DFT results

trigonal ZrS2(0001)/rhombohedral BaSnF6(11-20) junction by r2SCAN+rVV10 => interfacial work of separation 0.218 J/m², shortest film–substrate distance 2.90 angstrom, dipole-induced potential shift at the interface -0.187 eV
trigonal CaSb$_2$O$_6$(10-11)/rhombohedral KTbS$_2$(0001) interface by r2SCAN+rVV10 => interfacial work of separation 0.335 J/m², shortest film–substrate distance 2.69 angstrom, dipole-induced potential shift at the interface 2.39 eV
Im-3m Cs(110) on P6/mmm Li3N(10-10) by r2SCAN+rVV10 (remark: this method failed a lab check: work of separation) => interfacial work of separation 0.187 J/m²
Fm-3m Ag(100) on R-3m CuAlO2(01-12) by r2SCAN+rVV10 (remark: this method failed a lab check: work of separation) => interfacial work of separation 0.917 J/m²
P63/mmc MoS2(0001) on R-3m Sb2Te2Se(0001) by r2SCAN+rVV10 => interfacial work of separation 0.283 J/m², shortest film–substrate distance 3.55 angstrom, dipole-induced potential shift at the interface 0.129 eV
tetragonal PtS(110)/orthorhombic PbZrO$_3$(011) interface by r2SCAN+rVV10 => interfacial work of separation 1.07 J/m², shortest film–substrate distance 2.06 angstrom, dipole-induced potential shift at the interface 0.818 eV
InP(100) contacted by Pt$_2$Si by r2SCAN with HSE06 band edges (remark: this method failed a lab check: a barrier's change between two contacts on one III–V crystal; this method failed a lab check: a barrier's change between two nitrides or other such compounds on Si or Ge) => n-type SBH 0.453 eV, p-type SBH 0.883 eV
MoS2 on WSTe by HSE06 with r2SCAN's spin-orbit shift => computed bandgap of WSTe 1.65 eV, computed bandgap of MoS$_2$ 2.07 eV